Formula & Symmetry & Theory & Calculated absorption onset relative to the band gap [eV] & Direct-transition absorption onset at α = 10 × 10⁴ cm⁻¹ [eV] & Linear absorption coefficient (direct transitions, 589 nm) [per μm] & Ideal solar cell efficiency η (thickness L = 0.5 μm, direct absorption) [%] \\
\hline
BaSc(BO3)2 & C2/c & r2SCAN shifted to the HSE06 gap & 0.03 & 0.84 & 7.2 & 18.5 \\
Sr2Cu3O4Cl2 & I4/mmm & r2SCAN shifted to the HSE06 gap & 1.12 & 3.59 & 0.00 & 0.6 \\